DFT results

compound, system, method, remark, result
the reaction MoOCl4* → MoCl4* + O* on Si-terminated tetragonal MoSi2(112) precovered with 16.9 Si per nm², 1.24 nm² cell, harmonic transition-state theory on RPBE//rev-vdW-DF2, "the layer has a lower arrangement that the search missed; the surface itself rearranges; counts from the reactant's rearranged layer; only an estimate, as no saddle converged", log10 of the reactive sticking coefficient at 300 °C 0.0
reaction Cu(hfac)(vtms)* → Cu(hfac)* + vtms* on Al-terminated θ-CuAl2(001) precovered with 13.7 H per nm², "1.83 nm² cell, hfac: hexafluoroacetylacetonate, vtms: vinyltrimethylsilane, SiC5H12", harmonic transition-state theory on rev-vdW-DF2, "this method missed its lab check on clean surfaces' barriers; the barrier may be far too high, as the path may not begin at the reactant's lowest pose; the saddle has no imaginary mode on a rigid slab; the surface itself rearranges; the layer rearranges into a higher form than its reference, and a lower one may exist; may include a further rebuilding of the surface; may be too fast, as any rise to the separated fragments isn't counted; further bonds break past the saddle", log10 of the unblocked reaction probability per gas-surface encounter at 300 °C (no blocking by the layer) 0.0